DFT results

compound, system, functional, remark, thermochemical threshold energy at 0 K [eV]
gas-phase ion-pair formation e⁻ + Co(NH2)(chd) → Co(NH2)⁻ + chd⁺ + e⁻, "chd: 1,3-cyclohexadiene", r2SCAN-D4//ωB97X-D3(BJ), not checked against measurements; a ground state's spin is unsure, 9.01
gas-phase dissociative electron attachment e⁻ + Li(dmae) → Li⁻ + dmae, dmae: 2-dimethylaminoethoxo, ωB97M-V//ωB97X-D3(BJ), not checked against measurements, 3.79
gas-phase ion-pair formation e⁻ + SiHEt2 → SiEt2⁺ + H⁻ + e⁻, -, CCSD(T)//ωB97X-D3(BJ), not checked against measurements, 9.70
gas-phase dissociative electron attachment e⁻ + Al(MeCp)Me → AlMe + MeCp⁻, -, PBE0-D3(BJ)//ωB97X-D3(BJ), not checked against measurements, 0.52
electron-induced heterolysis of gas-phase B(AsH₃) into the B anion and the AsH₃ cation, -, PBE0-D3(BJ)//ωB97X-D3(BJ), not checked against measurements, 9.70
electron-induced dipolar dissociation of gaseous GeH(OH)₃ into H⁻ and Ge(OH)₃⁺, -, PBE0-D3(BJ)//ωB97X-D3(BJ), not checked against measurements, 10.49
gas-phase dissociative ionization e⁻ + GaMe3(CO) → GaMe2(CO) + CH3⁺ + 2 e⁻, -, B2GP-PLYP-D3(BJ)//ωB97X-D3(BJ), not checked against measurements, 12.73
the gas-phase dissociative ionization e⁻ + C2H5F → C2H5 + F⁺ + 2 e⁻, parent molecule: fluoroethane, r2SCAN-D4//ωB97X-D3(BJ), -, 22.15
AlCl₃⁻ formation through loss of neutral PH₃ in DEA to gaseous AlCl₃(PH₃), -, B2GP-PLYP-D3(BJ)//ωB97X-D3(BJ), not checked against measurements, -0.47
"dissociative electron ionisation of an isolated SiCl₃ molecule giving neutral SiCl₂, Cl⁺ and 2 outgoing electrons", -, PBE0-D3(BJ)//ωB97X-D3(BJ), not checked against measurements, 15.96
the gas-phase ion-pair formation e⁻ + IrCl(OH) → Ir(OH)⁺ + Cl⁻ + e⁻, -, CCSD(T)//ωB97X-D3(BJ), not checked against measurements, 9.21
the gas-phase dissociative electron attachment e⁻ + InMe(tBu) → In(tBu)⁻ + CH3, -, CCSD(T)//ωB97X-D3(BJ), not checked against measurements, 0.81
gas-phase ion-pair formation e⁻ + CrO2HEt → Cr(O)HEt⁺ (rearranged) + O⁻ + e⁻, -, ωB97M-V//ωB97X-D3(BJ), "not checked against measurements; unsure, as CCSD(T) disagrees; the double hybrid and the other functionals disagree", 9.52
the gas-phase dissociative electron attachment e⁻ + B(vinyl) → B + C2H3⁻, -, ωB97M-V//ωB97X-D3(BJ), not checked against measurements, 3.65
the gas-phase dissociative electron attachment e⁻ + CF3COF → CF2CFO + F⁻, parent molecule: trifluoroacetyl fluoride, ωB97M-V//ωB97X-D3(BJ), not checked against measurements, 1.59
gas-phase dissociative electron attachment e⁻ + MoO2(acac) → MoO(acac)⁻ + O, acac: acetylacetonato, ωB97M-V//ωB97X-D3(BJ), not checked against measurements; spin-contaminated, 5.40
the gas-phase dissociative ionization e⁻ + AlH(OMe) → Al(OMe) + H⁺ + 2 e⁻, -, ωB97M-V//ωB97X-D3(BJ), not checked against measurements, 14.73
gas-phase ion-pair formation e⁻ + SnH2(NCMe) → SnH2⁻ + MeCN⁺ + e⁻, NCMe: acetonitrile, r2SCAN-D4//ωB97X-D3(BJ), not checked against measurements, 11.01
electron-induced dipolar dissociation of gaseous WO₂Cl into Cl⁻ and WO₂⁺, -, ωB97M-V//ωB97X-D3(BJ), not checked against measurements, 10.09
OH⁻ formation from GeH₂(OH) by gas-phase DEA with loss of neutral GeH₂, -, r2SCAN-D4//ωB97X-D3(BJ), not checked against measurements, 1.68
the gas-phase dissociative ionization e⁻ + MgBr2 → MgBr⁺ + Br + 2 e⁻, -, r2SCAN-D4//ωB97X-D3(BJ), not checked against measurements, 11.78
the gas-phase dissociative ionization e⁻ + CrOCl4 → CrCl4 + O⁺ + 2 e⁻, -, PBE0-D3(BJ)//ωB97X-D3(BJ), not checked against measurements, 15.77
gas-phase DI process [MgBr₂]2 + e⁻ → MgBr₂ + MgBr₂⁺ + 2 e⁻, -, B2GP-PLYP-D3(BJ)//ωB97X-D3(BJ), not checked against measurements, 12.12
the gas-phase dissociative ionization e⁻ + IrHF → IrF⁺ + H + 2 e⁻, -, r2SCAN-D4//ωB97X-D3(BJ), not checked against measurements; a ground state's spin is unsure, 12.36
the gas-phase dissociative ionization e⁻ + Ta(OMe) → Ta + OCH3⁺ (rearranged) + 2 e⁻, -, PBE0-D3(BJ)//ωB97X-D3(BJ), "not checked against measurements; includes a large, rough spin-orbit shift; an atom's spin-orbit lowering may be too small", 11.63
polar dissociation of an isolated Co(CO)₂(NO)(N₂) molecule to Co(CO)₂(NO)⁻ and N₂⁺ by electron impact, -, ωB97M-V//ωB97X-D3(BJ), not checked against measurements; spin-contaminated, 14.85
dissociative ionization of gas-phase GeCl₂Br₂ by electron impact to give GeClBr₂⁺ + Cl + 2e⁻, -, CCSD(T)//ωB97X-D3(BJ), not checked against measurements, 11.91
the gas-phase ion-pair formation e⁻ + Rh(SiH3)(CO)2 → Rh(SiH3)(CO)⁻ + CO⁺ + e⁻, -, r2SCAN-D4//ωB97X-D3(BJ), not checked against measurements, 14.28
gas-phase ion-pair formation e⁻ + BMe2(SiCl3) → BMe(SiCl3)⁺ + CH3⁻ + e⁻, -, r2SCAN-D4//ωB97X-D3(BJ), not checked against measurements, 11.25
"dissociative electron ionisation of an isolated GaClI₂ molecule giving neutral GaClI, I⁺ and 2 outgoing electrons", -, ωB97M-V//ωB97X-D3(BJ), not checked against measurements, 13.05
the gas-phase ion-pair formation e⁻ + CH3CHF → CH3CF⁺ + H⁻ + e⁻, parent molecule: 1-fluoroethyl radical, r2SCAN-D4//ωB97X-D3(BJ), not checked against measurements, 11.91
the gas-phase dissociative electron attachment e⁻ + ZrPhCl3 → ZrCl3⁻ + Ph, -, r2SCAN-D4//ωB97X-D3(BJ), not checked against measurements; a ground state's spin is unsure, 1.97